First-principles data

According to r2SCAN+rVV10, RbLiSe (P4/nmm) has a band gap pressure coefficient of 154 meV/GPa, a calculated band-gap deformation potential dE_g/d ln V of -3.93 eV, a calculated derivative of the smallest direct gap with respect to ln V of -4.27 eV and a bulk modulus under hydrostatic loading of 25.6 GPa.
According to r2SCAN shifted to the HSE06 gap, CsMgNpF₆ (Imma) has a n(0) of 1.51, an ε∞ of 2.28, an index of refraction at 589 nm of 1.52, a long-wavelength Δn of 0.033, a 589 nm birefringence of 0.037 and an Abbe number Vd of 64.
At the HSE06 level, Cs3ScCl6 (C2/c) shows a calculated minimum direct band gap of 5.63 eV and a calculated band gap with SOC of 5.62 eV.
At the r2SCAN+U level, Ca₃V₂O₇ (Cm) shows an electron effective mass in a direction tilted 43 degrees from the perpendicular to the ab plane of 2.0 m_0, an effective mass of electrons along the crystallographic b axis of 2.9 m_0 and an electron effective mass in a direction tilted 43 degrees from the a axis of 22 m_0.
According to r²SCAN, CoCr₂Te₄ (C2/m) has an occupation n_5p per Te atom of 4.4 and a Te 5p-band center vs. EF (occupied states) of -3.17 eV.
At the r2SCAN+rVV10 level, C₆H₄N₂O₆ (P2₁/c) shows an energy above hull (E_hull) of 518 meV atom⁻¹, a cohesive energy (E_coh) of 4.90 eV per atom and a D_calc of 1.92 g/cc.
According to HSE06, (N₂H₅)(H₂PO₄) (P2₁2₁2₁) has a calculated minimum direct band gap of 7.48 eV and a calculated band gap with SOC of 7.47 eV.
At the r²SCAN level, Pt₇Ag₃ (Amm2) shows a lightness (L*) of 87, a CIE a* of 0.00, a CIELAB yellow-blue coordinate b* of 5 and a CIELAB chroma of 5.
At the r2SCAN+U level, RbIn2PuBr6 (R3) shows a ⟨q_Bader⟩(Rb) of 0.86 e, a ⟨q_Bader⟩(In) of 0.75 e, a ⟨q_Bader⟩(Pu) of 1.95 e and a ⟨q_Bader⟩(Br) of -0.72 e.
At the r2SCAN+rVV10 level, C6H16Cu2N2O12 (P-1) shows an effective mass of holes in a direction inclined at 15° to [101̄] of 23 m_0 and an effective mass of holes in a direction inclined at 5° to [101] of 31 m_0.
At the r2SCAN+rVV10 shifted to the HSE06 gap level, LuOI (lutetium oxide iodide) (P4/nmm) shows an energy at which direct absorption first reaches 1 per micrometre of 4.94 eV, a calculated E_onset − Eg of 0.74 eV, an energy at which direct absorption first reaches 10 per micrometre of 5.24 eV, a direct absorption coefficient at 589 nm of 0.00 per μm and an ideal solar conversion efficiency of a 0.5 micron thick PV cell without phonon-assisted absorption of 0.0 %.
According to r2SCAN+SOC, Fr₂MnS₂ (Ibam) has a MAE/V of 0.037 MJ/m³ and a magnetic anisotropy energy (MAE) of 0.039 meV per magnetic atom.
According to r2SCAN+rVV10, Gd2Cl3 (C2/m) has a ⟨q_Bader⟩(Gd) of 1.16 e and a ⟨q_Bader⟩(Cl) of -0.77 e.
At the r2SCAN+rVV10 level, LaYC (Pmmn) shows a net magnetic moment μ of 0.05 μB/atom.
At the GW (G0W0 from r2SCAN) level, BaSrS₂ (R3̄m) shows a calculated minimum direct band gap of 4.32 eV, a renormalisation factor Z at the valence-band maximum of 0.77, a quasiparticle weight at the conduction band minimum of 0.82, a calculated band gap with SOC of 3.96 eV and a calculated min. direct gap (incl. SOC) of 4.27 eV.
At the r²SCAN level, Cu₃Zn₂Ga (Cmmm) shows a small-sphere absorption in water over the 400–700 nm range of 16 μm²/μm³ and a small-sphere absorption in water over the 700–1350 nm range of 3.2 μm²/μm³.
At the r²SCAN level, La₂GeSi₃ (Fmmm) shows an ε2^inter(3 eV) of 8.9 and an ε2^inter(5 eV) of 7.8.
At the r2SCAN+rVV10 level, Ta₂Se₉ (P1̄) shows a shear modulus G of 12.3 GPa, an elastic modulus of 31.2 GPa, a ν of 0.27, a D_calc of 6.27 g/cc, a bulk modulus under hydrostatic loading of 18.4 GPa and a universal elastic anisotropy index of 2.1.
At the r²SCAN level, Mg₇In₄Sn (P3̄m1) shows a width of the hyperbolic region of 0.00 eV and a mean imaginary part of the interband dielectric function from 800 to 2500 nm of 46.
At the r²SCAN level, Ba₄ZnTiTa₂O₁₂ (I4₁/amd) shows an average electron effective mass of 1.90 m_0.
According to r²SCAN, SrLa3Pd8 (R3m) has a B0 of 108 GPa.
At the HSE06 level, Ba₃MgGeN₄ (Pnna) shows a calculated minimum direct band gap of 2.58 eV and a calculated band gap with SOC of 2.37 eV.
At the r²SCAN level, PdSbTe (P213) shows a Pd 4d PDOS at EF (states/eV/Pd atom) of 0.36, a Sb 5s PDOS at EF (states/eV/Sb atom) of 0.096, a Sb 5p PDOS at EF (states/eV/Sb atom) of 0.32, a Te 5s PDOS at EF (states/eV/Te atom) of 0.036 and a Te 5p PDOS at EF (states/eV/Te atom) of 0.47.
At the r²SCAN level, DyPaMoO6 (P42nm) shows a density of states effective mass for electrons of 6.3 m_0, a conduction band effective density of states Nc at room temperature of 4e+20 per cm³, an energy of the next same-spin conduction band above the lowest conduction band of 0.00 eV, an opposite-spin CB edge relative to the overall CB minimum of 0.74 eV, a mh* of 13 m_0 and a hole density-of-states effective mass of 6.6 m_0.
According to r²SCAN, YSc₂Au₂ (P4/mbm) has a bare conduction-electron plasma energy Ep of 2.49 eV, a lowest unscreened intraband plasma energy over electric-field directions of 2.26 eV, an energy of the lowest-lying plasmon of 11.32 eV, a LSPR quality factor −ε′/ε″ (λ = 633 nm) of 0.53, a solar-weighted absorptance of an optically thick sample of 39 % and a daylight transmittance of a 10 nm film of 35 %.
At the r²SCAN level, ZrCo₄Ge₆ (I4̄2m) shows a zirconium site moment of 0.14 μ_B and a cobalt site moment of 0.29 μ_B.
According to r2SCAN+rVV10, C8H8N2 (P212121) has an electron effective mass along [100] of 1.1 m_0, an electron effective mass me* along the c direction of 3.6 m_0 and an effective mass of electrons along the crystallographic b axis of 3.9 m_0.
According to r²SCAN, Ta₁₄AuS₂ (R3̄) has a S-site Vzz of -2.97 ×10²¹ V/m², a η of the EFG at S of 0.00, an abs(CQ) for S of 4.99 MHz and a highest nuclear quadrupole resonance frequency of sulfur of 2.49 MHz.
At the r²SCAN level, Ca₂MgRh₄Ga₃ (P4̄m2) shows an average volume of calcium atoms by Bader partitioning of 13.8 Å³, an average volume of magnesium atoms by Bader partitioning of 6.2 Å³, an average volume of rhodium atoms by Bader partitioning of 25.1 Å³ and an average volume of gallium atoms by Bader partitioning of 16.4 Å³.
At the r2SCAN+rVV10 level, C₆H₆BrClKNO₃S (P2₁/c) shows an energy offset between the first and second valence bands of 0.00 eV.
At the r²SCAN level, Y2Ge5 (Pmmn) shows an Y 4d PDOS at EF (states/eV/Y atom) of 0.42, a Ge 4s PDOS at EF (states/eV/Ge atom) of 0.022 and a Ge 4p PDOS at EF (states/eV/Ge atom) of 0.27.
According to r2SCAN+U shifted to the HSE06 gap, Rb₅Ti₂F₁₂ (P1) has a calculated E_onset − Eg of 4.76 eV, an energy at which direct absorption first reaches 10 per micrometre of 7.17 eV, a direct absorption coefficient at 589 nm of 0.00 per μm and an ideal solar conversion efficiency of a 0.5 micron thick PV cell without phonon-assisted absorption of 1.2 %.